Computed values

r2SCAN meta-GGA predicts that V(P)^0 in B2NP (R3m, no. 160) (supercell of 52 atoms) has a mean outward shift of the defect site's first shell of neighbours of -0.215 Å and a largest shift of a host atom of 0.384 Å.
r2SCAN meta-GGA predicts that the (100) surface of ZrMoIr2Si2 (Pmn21) (7.6 Å film) has a density of states within about 0.2 eV of the Fermi level of 0.679 states/eV per atom.
r2SCAN meta-GGA gives P(As)^0 in ordered In0.5Ga0.5P0.5As0.5 (C222, no. 21) (-2.4% biaxial strain in the (110) plane of the ordered structure, 32-atom supercell, referenced to the pure elements) (remark: doubtful: it includes the strain energy of another functional's geometry) a formation energy of -0.03 eV.
DFT (PBE) predicts that a (100)-oriented surface of N-melilite (Y2Si3N4O3) (7.6 Å slab) (remark: doubtful: it includes the strain energy of another functional's geometry) has a surface energy of 2.41 J/m2.
DFT (PBEsol) predicts that the ordered Ga0.75Al0.25As (11-20) surface (P3m1, no. 156) (8.1 Å slab) has an ionization potential of 5.22 eV.
DFT (PBEsol) gives a vanadium-on-hafnium substitution in cubic SrHfO3 (substituted fraction x = 1/8) a net spin moment of the cell of 1 μB and a largest spin moment on one atom of 0.895 μB.
PET-OMat-S (machine-learned potential) gives a neutral Co vacancy in CoS2 (Pa-3) (24-atom cell, Co-rich) a formation energy of 0.72 eV.
DFT (PBEsol) predicts that the rock-salt ZrC (110) surface (Fm-3m, no. 225) (8.3 Å slab) has a surface energy of 3.53 J/m2. Experimentally, ZrC (Fm-3m) has a mean surface energy of 0.9 J/m².
SevenNet-l3i5 (machine-learned potential) predicts that NbMoGe2Si2 (P1) has a volume of 14.9 Å³/atom.
PBE+D3(BJ) gives a two-dimensional crystal of In2SSe2 (Cm, no. 8) (layer count 2) a computed smallest direct gap of 0.756 eV.
DFT-LDA predicts that a (010)-oriented surface of sinoite (Si2N2O) (8.2 Å slab) has a computed smallest direct gap of 3.076 eV.
DFT (PBEsol) gives a (111) film of TiPt3 (about 9 Å thick, with Ir for the outermost Pt) a density of states within about 0.2 eV of the Fermi level of 0.832 states/eV per atom.
DFT (PBEsol) gives Mo8MnCoPt2Ni4 (I4/mmm, no. 139) a volume of 13.3 Å³/atom.
PBE+D3(BJ) gives Te(Cl) (site 1 of 3) in NbCl4 (C2/m, no. 12) (substituted fraction x = 1/24) a lattice constant a of 11.87 Å, a lattice constant b of 6.835 Å, a lattice constant c of 8.218 Å, a mean distance from the doped site to its 2 nearest neighbours of 2.691 Å and a change in volume per atom of 2.089 %.
DFT (PBEsol) predicts that Si(I) in LiIO3 (P3, no. 143) (substituted fraction x = 1/6) has a substitution energy of -3.55 eV.
r2SCAN+D3(BJ) gives the (010) surface of M'-YTaO4 (P2/c) (11.1 Å film) an ionization potential of 7.89 eV.